Calculated properties

compound & symmetry & case & theory & remark & result \\
\hline
VPt$_{3}$Te$_{8}$ & #164 & neutral Te vacancy defect (site 1 of 4), 36-atom cell & HSE06+D3(BJ) & - & net spin magnetization integrated over the cell 6.694 μB; largest single-site spin moment (m$_{max}$) 2.433 μB \\
elpasolite K$_{2}$NaFeF$_{6}$ & - & neutral Na vacancy defect, 40-atom cell & optPBE-vdW & - & net spin magnetization integrated over the cell 19 μB; largest single-site spin moment (m$_{max}$) 4.136 μB \\
zinc-blende GaN & - & neutral interstitial N, 32-atom cell & GGA-PBEsol & - & net spin magnetization integrated over the cell 1.073 μB; largest single-site spin moment (m$_{max}$) 0.204 μB \\
B-V2O5 & C2/c & Pt substituting for V, 1 in 8 & AM05 & - & net spin magnetization integrated over the cell 1 μB; largest single-site spin moment (m$_{max}$) 0.478 μB \\
InSbCl$_{6}$ & #149 & neutral Cl vacancy defect, 24-atom cell & r²SCAN+D3(BJ)-ATM & - & net spin magnetization integrated over the cell 1 μB; largest single-site spin moment (m$_{max}$) 0.252 μB \\
ilmenite CdSnO$_{3}$ & - & Ca incorporated on the Sn sublattice, 1 in 8 & GGA-PBEsol & - & net spin magnetization integrated over the cell 2 μB; largest single-site spin moment (m$_{max}$) 0.171 μB \\
CdGa$_{2}$Se$_{2}$Te$_{2}$ & #1 & neutral Ga vacancy defect (site 2 of 2), 35-atom cell & r²SCAN+D3(BJ) & - & net spin magnetization integrated over the cell 1 μB; largest single-site spin moment (m$_{max}$) 0.316 μB \\
Li$_{9}$NS$_{3}$ & #221 & neutral antisite N on the S sublattice, 52-atom cell & WC & - & net spin magnetization integrated over the cell 1 μB; largest single-site spin moment (m$_{max}$) 0.212 μB \\
SrVP2O8 & C2/m & neutral O vacancy (site 3 of 3), 48-atom cell & BEEF-vdW & - & net spin magnetization integrated over the cell 4.001 μB; largest single-site spin moment (m$_{max}$) 0.987 μB \\
orthorhombic Hg3 S1 Se1 Te1 & Imm2 & $\mathrm{P_{S}}$ center, substitution level 1/5 & r²SCAN & doubtful & net spin magnetization integrated over the cell 0.499 μB; largest single-site spin moment (m$_{max}$) 0.085 μB \\
BaVO$_{2}$H & #123 & neutral Ba vacancy defect, 30-atom cell & HISS & - & net spin magnetization integrated over the cell 10 μB; largest single-site spin moment (m$_{max}$) 1.581 μB \\
ZrVPt$_{6}$ & #123 & neutral Zr vacancy defect, 32-atom cell & r²SCAN & doubtful & net spin magnetization integrated over the cell 4.603 μB \\
K$_{2}$SrSnCl$_{6}$ & #146 & neutral antisite Sr on the K sublattice (site 1 of 2), 30-atom cell & TASK & - & net spin magnetization integrated over the cell 1 μB; largest single-site spin moment (m$_{max}$) 0.456 μB \\
Ga$_{6}$AlN$_{7}$ & #8 & neutral antisite Ga on the N sublattice (site 2 of 7), 28-atom cell & DFT-LDA & doubtful: the moment doesn't fit the electron count, so bands are partly filled on this k-mesh & net spin magnetization integrated over the cell 1.368 μB; largest single-site spin moment (m$_{max}$) 0.383 μB \\
LaTiNbO$_{6}$ & #5 & N incorporated on the O sublattice (site 2 of 6), 1 in 24 & r²SCAN+D3(BJ)-ATM & - & net spin magnetization integrated over the cell 1 μB; largest single-site spin moment (m$_{max}$) 0.633 μB \\
Ba2LuBiO6 & C2/m & neutral Ba vacancy, 30-atom cell & GGA-PBEsol & - & net spin magnetization integrated over the cell 1.999 μB; largest single-site spin moment (m$_{max}$) 0.169 μB \\
ZrMo$_{3}$S$_{5}$Te$_{3}$ & #156 & neutral antisite Te on the S sublattice (site 2 of 5), 36-atom cell & HSEsol & doubtful & net spin magnetization integrated over the cell 2.267 μB \\
Cs2Mn3Te4 & Ibam & neutral Mn vacancy (site 2 of 2), 36-atom cell & r²SCAN & not the ground state & net spin magnetization integrated over the cell 53 μB; largest single-site spin moment (m$_{max}$) 4.538 μB \\
wurtzite MgTe & - & Cl incorporated on the Te sublattice, 1 in 18 & mBEEF & doubtful: the moment doesn't fit the electron count, so bands are partly filled on this k-mesh & net spin magnetization integrated over the cell 0.742 μB; largest single-site spin moment (m$_{max}$) 0.023 μB \\
zinc-blende CdS & F-43m & Ge substituting for S, 1 in 16 & HSE & - & net spin magnetization integrated over the cell 2 μB; largest single-site spin moment (m$_{max}$) 0.531 μB \\
Sr$_{2}$CoGe$_{2}$O$_{7}$ & #113 & Ga incorporated on the Co sublattice, 1 in 4 & GGA-PBEsol & doubtful: the moment doesn't fit the electron count, so bands are partly filled on this k-mesh & net spin magnetization integrated over the cell 8.963 μB; largest single-site spin moment (m$_{max}$) 2.391 μB \\
Dion–Jacobson phase CsSr$_{2}$Nb$_{3}$O$_{10}$ & - & neutral Sr vacancy defect, 32-atom cell & GGA-PBEsol & doubtful: the moment doesn't fit the electron count, so bands are partly filled on this k-mesh & net spin magnetization integrated over the cell 0.710 μB; largest single-site spin moment (m$_{max}$) 0.080 μB \\
BPSe$_{4}$ & #82 & neutral interstitial H atom, 30-atom cell & PBEsol+D3(BJ) & - & net spin magnetization integrated over the cell 1 μB; largest single-site spin moment (m$_{max}$) 0.182 μB \\
MgCd$_{2}$O$_{3}$ & #36 & Ag incorporated on the Cd sublattice, 1 in 12 & DFT-LDA & - & net spin magnetization integrated over the cell 1 μB; largest single-site spin moment (m$_{max}$) 0.347 μB \\
K2NiF4-type Ca2SiO4 & I4/mmm & Au substituting for Ca, 1 in 10 & vdW-DF-C09 & - & net spin magnetization integrated over the cell 0.999 μB; largest single-site spin moment (m$_{max}$) 0.366 μB \\
rhombohedral double perovskite Ba$_{2}$BiTaO$_{6}$ & - & Ir incorporated on the Ta sublattice, 1 in 4 & AM05 & - & net spin magnetization integrated over the cell 1.999 μB; largest single-site spin moment (m$_{max}$) 1.114 μB \\
CuAl$_{2}$O$_{4}$ spinel & - & Ag incorporated on the Cu sublattice, 1 in 4 & HSE & - & net spin magnetization integrated over the cell 4 μB; largest single-site spin moment (m$_{max}$) 0.806 μB \\
TaOCl$_{2}$Br & #12 & Te incorporated on the Cl sublattice (2-fold site), 1 in 12 & r²SCAN+rVV10 & - & net spin magnetization integrated over the cell 1 μB; largest single-site spin moment (m$_{max}$) 0.604 μB \\
Sc$_{2}$Se$_{2}$Te & #71 & Bi incorporated on the Te sublattice, 1 in 9 & r²SCAN+rVV10 & - & net spin magnetization integrated over the cell 1 μB; largest single-site spin moment (m$_{max}$) 0.390 μB \\
Rb$_{3}$IrO$_{4}$ & #139 & Rh incorporated on the Ir sublattice, 1 in 4 & vdW-DF2 & - & net spin magnetization integrated over the cell 8 μB; largest single-site spin moment (m$_{max}$) 1.058 μB \\
6H-SiC & P63mc & Mo substituting for Si (site 3 of 3), 1 in 24 & GGA-PBEsol & doubtful: the cell isn't fully relaxed & net spin magnetization integrated over the cell 0.937 μB; largest single-site spin moment (m$_{max}$) 0.487 μB \\
Sr6N2BiSb & Fm-3m & neutral N vacancy, 30-atom cell & r²SCAN & doubtful & net spin magnetization integrated over the cell 0.186 μB; largest single-site spin moment (m$_{max}$) 0.004 μB \\